{"compound": "methyl-functionalized amorphous SiO2 (model of SiOCH) with 2.8 Si-CH3/nm² and 1.4 OH/nm²", "system": "reaction OH* + EtOH → OEt* + H2O (EtOH = ethanol), A = 1.45 nm² per cell", "method": "r2SCAN+rVV10", "remark": "one patch of a glass that a learned potential made; the slab may have a lower form", "product-state length of the newly formed Si–O bond [Å]": 1.61}